α-cristobalite SiO₂(101) slab terminated with OCH₃ at 4.9 groups/nm², reaction MoOCl4 → MoOCl4* (with its Mo=O added across a bond of the surface's Si, which opens), lateral cell area: 1.63 nm² by ωB97M-V//r2SCAN+rVV10 (remark: not checked against measurements) -> energy change of reaction from isolated reactants to adsorbed products 1.16 eV
bare W(110) slab, dimethylbis(methylcyclopentadienyl)hafnium adsorbed on a full inhibitor layer of aniline (bound by aniline → C6H6N* + ½ H2; 2.7 per nm²), less one molecule per cell,, 10 Pa gas pressure, 1.48 nm² cell by transition-state theory on optB88-vdW//r2SCAN+rVV10 (remark: not checked against measurements; with estimated vibrations) -> log10 of the equilibrium fractional coverage by the intact molecule at 250 °C, ignoring reactions -3.1
clean distorted cubic-phase TaN(100), (dimethylamino)trimethylsilane adsorbed, 10 Pa gas pressure, 1.54 nm² cell by transition-state theory on r2SCAN+rVV10 (remark: not checked against measurements; a structure isn't fully relaxed; the ideal slab's distortion is peculiar to this cell) -> log10 of the equilibrium fractional coverage by the intact molecule at 250 °C, ignoring reactions -2.7
bare Ru(101̄0) slab, HfCl4 adsorbed on a full inhibitor layer of (dimethylamino)trimethylsilane (bound by SiMe3(NMe2) → SiC5H14N* + ½ H2; 2.2 per nm²), less one molecule per cell,, lateral cell area: 0.92 nm² by r2SCAN+rVV10 (remark: r2SCAN+rVV10's magnetism here may be an artefact) -> nearest-neighbour distance from the molecule's Hf to surface Ru 2.78 Å, vertical distance of the precursor's Hf above the undisturbed layer's highest heavy atom -3.0 Å, net Bader charge on the adsorbed molecule -0.37 e
bare Mo(110) slab, reaction MoO2Cl2 → MoO2Cl* + Cl* at a full inhibitor layer of phenylphosphonic acid (bound by PhPO3H2 → PC6H6O3* + ½ H2; 2.0 per nm²), less one molecule per cell,, 10 Pa gas pressure, 1.54 nm² cell by transition-state theory on r2SCAN+rVV10 (remark: not checked against measurements; an upper limit; with estimated vibrations) -> log10 of the site-normalised net rate (s⁻¹) at 250 °C, parallel reactions not considered 4.2, log10 of the site-normalised net rate (s⁻¹) at 400 °C, parallel reactions not considered 4.2, log10 of the site-normalised net rate (s⁻¹) at 550 °C, parallel reactions not considered 4.1
bare TiN(100), reaction [C6H6N]* + Mo(CO)6 → [C6H6N]Mo(CO)5* + CO at a full inhibitor layer of aniline (bound by aniline → C6H6N* + ½ H2; 4.5 per nm²), less one molecule per cell,, 1.78 nm² cell, gas at 10 Pa by transition-state theory on r2SCAN+rVV10 (remark: not checked against measurements; with estimated vibrations) -> log10 of the backward rate constant (s⁻¹) at 250 °C 8.6, log10 γ (γ = reaction probability per collision) at 250 °C -15.2
bare Cu(111) slab, reaction [C6H6N]* + AlHMe2 → Me* + [C6H6N]AlHMe (AlHMe2 = hydridodimethylaluminium) at a full inhibitor layer of aniline (bound by aniline → C6H6N* + ½ H2; 5.4 per nm²), lateral cell area: 1.48 nm² by optB88-vdW//r2SCAN+rVV10 (remark: not checked against measurements; a lower path may exist; an inhibitor lifts off the surface, over an unknown barrier; includes a rearrangement of the surface; its electronic state is in doubt; the top may be a constrained point on the way into the layer) -> transition-state energy relative to the separated reactants 3.23 eV
a-HfO₂ (6.7 OH/nm²), reaction [C2H5O]* + Hf(NEtMe)4 → NEtMe* + [C2H5O]Hf(NEtMe)3 (Hf(NEtMe)4 = tetrakis(ethylmethylamido)hafnium) at a full inhibitor layer of ethanol (bound by EtOH + OH* → C2H5O* + H2O; 5.9 per nm²), 10 Pa gas pressure, 1.19 nm² cell by transition-state theory on HSE06-D3(BJ)//r2SCAN+rVV10 (remark: not checked against measurements; crowded by its periodic images; from a constrained structure, not a true saddle; one patch of a glass that a learned potential made; with estimated vibrations) -> log10 of the site-normalised net rate (s⁻¹) at 150 °C, parallel reactions not considered -33.0, log10 of the site-normalised net rate (s⁻¹) at 250 °C, parallel reactions not considered -28.1, log10 of the site-normalised net rate (s⁻¹) at 350 °C, parallel reactions not considered -24.7
clean, unfunctionalized surface of amorphous Al₂O₃, reaction Mo(PhEt)2 → Mo(PhEt)* + PhEt (Mo(PhEt)2 = bis(ethylbenzene)molybdenum), lateral cell area: 1.11 nm² by HSE06-D3(BJ)//r2SCAN+rVV10 (remark: not checked against measurements; one patch of a glass that a learned potential made) -> ΔE, separated reactants → separated products -0.08 eV
amorphous MoO₃ with 4.1 OH/nm² (model of the native oxide on Mo), reaction C2H5O* + H2O → EtOH + OH* at a full inhibitor layer of ethanol (bound by EtOH + OH* → C2H5O* + H2O; 3.4 per nm²), 10 Pa gas pressure, 1.46 nm² cell by transition-state theory on HSE06-D3(BJ)//r2SCAN+rVV10 (remark: r2SCAN+rVV10 missed its lab check on layers' densities and losses; one patch of a glass that a learned potential made; the loss may only thin the layer) -> log10 of the site-normalised net rate (s⁻¹) at 150 °C, parallel reactions not considered -2.7, log10 of the site-normalised net rate (s⁻¹) at 250 °C, parallel reactions not considered -2.1, log10 of the site-normalised net rate (s⁻¹) at 350 °C, parallel reactions not considered -1.7, log10 of the site-normalised net rate (s⁻¹) at 450 °C, parallel reactions not considered -1.4
amorphous Si3N4 with 4.3 NH2 and 4.3 NH per nm², Si(NCO)4 adsorbed, 1.16 nm² cell, gas at 10 Pa by transition-state theory on r2SCAN+rVV10 (remark: not checked against measurements; one patch of a glass that a learned potential made; the slab has a lower form) -> log10 of the equilibrium fractional coverage by the intact molecule at 250 °C, ignoring reactions -6.8